Computed values

Q: What does ωB97M-V//ωB97X-D3(BJ) give for the gas-phase dissociative electron attachment e⁻ + HfCl3(OEt) → HfCl2(OEt)⁻ + Cl (remark: not checked against measurements)?
A: The thermochemical onset at 0 K is 4.37 eV.

Q: What does r2SCAN-D4/SMD//B3LYP-D4 give for Si–N bond cleavage in Si(NH2)2F-NHSiH3 (silicon nitride cluster model) via acid hydrolysis with aqueous H3O⁺ (associative attack at 1 molar etchant, with 4 more water molecules included explicitly) (remark: this method missed its lab check; a structure keeps a stray imaginary mode)?
A: The relative free energy at 25 °C of the adduct formed as the second intermediate, with the sum of the isolated reactants set to zero is -31.5 kJ mol⁻¹.

Task: estimate the ωB97M-V//ωB97X-D3(BJ) result for the gas-phase dissociation IrCp(OH2)⁺ → IrCp⁺ + H2O (remark: not checked against measurements).
Answer: dissociation energy at 0 K 1.61 eV

Q: What does HSE06-D3//r2SCAN+rVV10 give for Hf(NEtMe)4 adsorbed on bare Cu2O(111) (molecular adsorption, coverage 0.81 nm⁻²) (remark: not checked against measurements)?
A: The adsorbate binding energy E_b (more negative = stronger binding) is -4.11 eV.

Task: estimate the r2SCAN+rVV10//rev-vdW-DF2 result for decomposition of adsorbed Si(CH3)3(OH) to adsorbed Si(CH3)3 and adsorbed OH on the Mo(110) surface (remark: not checked against measurements).
Answer: reaction energy E_rxn, non-interacting separate adsorbates -0.88 eV

Task: estimate the LDA on r2SCAN+rVV10 geometries result for Y on the Hf sublattice paired with a missing O atom at the 180° ferroelectric domain wall on (010) in polar orthorhombic (Pca2₁) Hf0.5Zr0.5O2 (charge state +1, 3-fold O site, defect positions (0, 0, 0) and (-0.25, -0.25, -0.25) in the cell of the nonpolar parent phase, alternating cation layers along c, tetragonal pattern and polar-layer registry preserved, 1 defect/53 Å² of wall) (remark: not checked against measurements; uncorrected for its images' field, which can attract the wall; the defect changes its form as the wall passes).
Answer: absolute energy difference between the two domains 0.109 eV

Q: What does B2GP-PLYP-D3(BJ)//ωB97X-D3(BJ) give for the reaction NiPr(g) → (CH3)2CN(g) + H(g) (parent molecule: isopropylnitrene) (remark: not checked against measurements)?
A: The bond dissociation energy (BDE) at 0 K is 1.11 eV.

Task: estimate the PBEsol ΔSCF on r2SCAN+rVV10 geometries result for a Cl atom (bonded to Al; one of 2 alike) of intact adsorbed AlCl3 on amorphous Al2O3 surface with F at an areal density of 7.2 atoms/nm² (adsorbate coverage of 0.90 per nm²) (remark: not checked against measurements; one small patch, and a learned potential made the glass; the surface is metastable, as it has a lower form; a bond of the surface opens).
Answer: Cl 2p3/2 core-level shift with respect to Al-bound Cl in gaseous AlCl3 -1.30 eV

Task: estimate the RPBE result for fcc Cu Σ3 (55-4)/(-1-18) [1-10] asymmetric tilt grain boundary (remark: the same calculation in r2SCAN missed its lab check).
Answer: grain boundary energy 0.552 J m⁻²

Task: estimate the r2SCAN+rVV10 result for one tin atom on a suspended hexagonal BN single layer with a four-atom nanopore centred on a missing N site, its three neighbours also missing (adsorbed state, relaxed) (remark: this method missed its lab check).
Answer: absolute out-of-plane displacement from the sheet mid-plane 0.00 Å

Task: estimate the HSE06 ΔSCF on r2SCAN+rVV10 geometries result for a C atom (in C2H5S; bonded to 2 H, C and S) of the adsorbed product of the step OH* + EtSH → SEt* + H2O on hydroxylated bixbyite In2O3(111), with 3.4 bridging OH per nm² (coverage 0.56 per nm²) (remark: not checked against measurements; the product may have lower forms).
Answer: core-level C 1s binding-energy shift (relative to C bonded to 2 H, C and S in gaseous EtSH) -1.90 eV

Q: What does rev-vdW-DF2//r2SCAN+rVV10 give for the reaction Ru(tmm)(CO)3 → C7H5O3Ru* + H* (by C-H scission; Ru(tmm)(CO)3 = tricarbonyl(trimethylenemethane)ruthenium) at a full inhibitor layer of 3-hexyne (bound by hexyne → C6H9* + ½ H2; 3.4 per nm²) on clean Co(0001) (lateral cell area: 1.47 nm²) (remark: not checked against measurements)?
A: The reaction energy from the separated reactants to the adsorbed products is 1.67 eV.

Task: estimate the dielectric-dependent range-separated hybrid r2SCAN result for Ge substitutional at the Sn site of freestanding single-layer 1T-SnS2 (remark: a further charge may be stable).
Answer: thermodynamically stable charge state with the Fermi level at mid-gap 0.00 e, highest accessible stable charge state q 2 e and lowest thermodynamically stable charge state -1 e

Q: What does LAK on r2SCAN geometries give for an O atom (bonded to 3 In and 1 Ga; 3.31 Å from the defect) at interstitial H (charge +1; as a hydroxyl; nearest metals In at 2.4 Å, In at 2.6 Å, Ga at 2.9 Å, Ga at 3.0 Å and Zn at 3.2 Å) in amorphous InGaZnO4 of low density (5.24 g/cm³) (remark: such values missed their lab check; a learned potential made the glass; the sign means little, as η is near 1)?
A: The electric quadrupole coupling constant C_Q of the O-17 nucleus is 2.59 MHz.

Q: What does harmonic transition-state theory on r2SCAN+rVV10//rev-vdW-DF2 give for the loss of one H atom from adsorbed CHC to the Ru(0001) surface, leaving C2* and H* (remark: the same calculation in rev-vdW-DF2 missed its lab check on barriers)?
A: The base-10 logarithm of the forward reaction rate constant in s⁻¹ at 200 °C is 0.7, the base-10 logarithm of the forward reaction rate constant in s⁻¹ at 300 °C is 2.9, the base-10 logarithm of the forward reaction rate constant in s⁻¹ at 400 °C is 4.5 and the log10(k_rev/s⁻¹) at 300 °C, per site at unit coverages is 5.7.

Q: What does rev-vdW-DF2 give for Si in place of one Al atom in the top plane of the Al-terminated θ-CuAl2(001) surface?
A: The vertical offset of Si above the highest atoms of the clean substrate is -0.26 Å, the Si displacement from the ideal lattice site is 0.34 Å, the nearest Si–Cu separation is 2.42 Å, the nearest Si–Al separation is 2.52 Å, the net charge on silicon (Bader partitioning) is -0.85 e and the largest atomic displacement in the host lattice is 0.10 Å.

Q: What does DFT (LDA) give for tetragonal (P42/nmc) Hf0.5Zr0.5O2 with Ge on 6.25% of the cation sites (clamped to the polar phase's (111) plane at -3% biaxial strain, in its own lowest orientation, one quasi-random Hf15Zr15Ge2O64 cell) (remark: not checked against measurements; the tetragonal cell is distorted, and is tetragonal only on average)?
A: The one third of the trace of the optical dielectric tensor is 5.26.

Q: What does ωB97X-D3(BJ) give for the pre-reaction complex of the gas-phase protolysis HfCl4 + H2O2 → Hf(OOH)Cl3 + HCl (multiplicity: singlet)?
A: The hafnium–chlorine distance for the bond that the reaction cleaves is 2.37 Å, the Mayer bond order for the hafnium–chlorine bond that undergoes cleavage in the reaction is 0.99, the hydrogen–oxygen distance for the bond that the reaction cleaves is 0.98 Å, the Mayer bond order for the hydrogen–oxygen bond that undergoes cleavage in the reaction is 0.93, the distance between the Hf and O atoms that become bonded in the reaction is 2.36 Å and the Mayer bond order of the Hf–O bond formed in the reaction is 0.32.

Task: estimate the ωB97M-V/SMD//B3LYP-D4 result for the aqueous ScF2(H2O)-OSc(OH)2(H2O) + HF reaction (Sc–O cleavage, Sc2O3 cluster model) (extra explicit waters: 3, etchant: 1 M, path: new group binds to the metal first) (remark: this method missed its lab check; includes the metal's uptake of water; the metal may hold too few waters; forms with a further bridge, which can be much lower, were left out).
Answer: electronic energy of the pre-reaction complex with respect to the separated reactants -158.3 kJ mol⁻¹, electronic energy of the Sc–F bond-forming first transition state with respect to the separated reactants -146.0 kJ mol⁻¹, electronic energy ΔE of the intact-bond intermediate with a new non-aqua ligand on the metal, measured from the isolated reactants -201.9 kJ mol⁻¹, electronic energy of TS2 (Sc-O bond cleavage) relative to the separated reactants -155.7 kJ mol⁻¹ and E_elec(PC) rel. to isolated reactants -153.9 kJ mol⁻¹

Q: What does DFT (r2SCAN) give for the 30° Shockley partial dislocation in indium(III) phosphide (InP) [F-43m] (Burgers vector 1/6⟨112⟩, line along ⟨110⟩, glide plane (111), core structure: glide set, with its core atoms paired along the line, dipole array with cores 20 Å apart) (remark: not checked against measurements)?
A: The d_min(In-P) at the In core is 2.51 Å, the maximum In–P bond length at the In core is 2.65 Å and the d_In-In (In core) is 2.80 Å.

Task: estimate the DFT (r2SCAN) result for Chevrel-phase TlMo6S8 (structure optimized with r2SCAN).
Answer: average Fermi velocity 1.61 ×10⁵ m/s

Q: What does DFT-PBEsol give for F on O's site in a stack of amorphous SiO2 between TaN(001) electrodes with 4.0 more O per nm² (d = 2.5 Å from the electrode's outermost plane, interface 1, 1 Si + 1 Ta coordination, 8.0×10¹³ cm^-2) (remark: one site in one model; only its sign was checked against measurements)?
A: The change in electron barrier height, ΔΦ_B,n (positive = higher EWF) is -0.29 eV.

Q: What does HSE06-D3(BJ)//r2SCAN+rVV10 with a ωB97M-V cluster correction give for the etch step (*Si)(*SiH)2SiH + HF(g) → (*Si)(*SiH)SiHF + *SiH2 (HF breaking the Si-Si chain bond) on Si(110), with one H on each top Si atom (1.25 nm² cell) (remark: r2SCAN+rVV10 missed its lab check on barriers)?
A: The E(TS) − E(adsorbed reactants) is 2.11 eV, the relative TS energy (separated reactants = 0) is 1.98 eV and the E_a,rev is 2.29 eV.

Q: What does PBE0-D3(BJ)//ωB97X-D3(BJ) give for the gas-phase dissociation La(SiH3)Cl2 → LaCl2 + SiH3 (remark: not checked against measurements)?
A: The bond dissociation energy (BDE) at 0 K is 2.32 eV.